TaTiSi4 (space group C2/m); r²SCAN; mean distance between the tantalum site and the 14 closest atoms: 2.846 Å